Simulation summary

KBaZn4As4 (potassium barium zinc arsenide) [P4/mmm, #123]; r2SCAN+rVV10; plasma frequency along a 3.01 eV; plasma frequency along b 3.01 eV; plasma frequency along c 1.61 eV; highest plasma frequency of any direction 3.01 eV
TlSe-type GaInTe2 [I4/mcm, #140]; r2SCAN+rVV10; plasma frequency along a 0.66 eV; plasma frequency along b 0.66 eV; plasma frequency along c 0.39 eV; highest plasma frequency of any direction 0.66 eV
Pd3Bi2S2 (palladium bismuth sulfide) [C2/m, #12]; r2SCAN+rVV10; plasma frequency along a 4.06 eV; plasma frequency along b 3.65 eV; plasma frequency along c 3.71 eV; highest plasma frequency of any direction 4.09 eV
Li3AgGe (lithium silver germanide) [R3m, #160]; r2SCAN+rVV10; plasma frequency along a 5.88 eV; plasma frequency along b 5.88 eV; plasma frequency along c 3.90 eV; highest plasma frequency of any direction 5.88 eV